DFT results

optB88-vdW//rev-vdW-DF2 gives CH3NH(a) → CH3(a) + NH(a) at the Al-terminated Al3Ti(110) surface (remark: not checked against measurements) an energy change of the surface reaction, each species adsorbed on its own of -0.50 eV.

r2SCAN ΔSCF gives a Zn atom (neighbours O at 1.97, 2.09, 2.13 and 2.16 Å; H at 1.65 Å; nearest metal Zn at 3.03 Å; 1.65 Å from the defect) at an O vacancy holding one H (charge +1; as H on metal; the missing O was bonded to 2 Ga and 1 Zn; nearest metals Zn at 2.2 Å, Ga at 2.2 Å, Ga at 2.4 Å, Zn at 2.8 Å and Ga at 3.2 Å) in amorphous InGaZnO4 (remark: not checked against measurements; a learned potential made the glass; without the cell's charged background, about 0.2 eV higher per unit of positive charge) a Zn 2p core-level binding energy shift relative to the Zn average in the defect-free film of -0.07 eV.